HSE run on NbCuAl [I4mm], (100) surface, 4.3 Å film finished: work function φ = 4.0 eV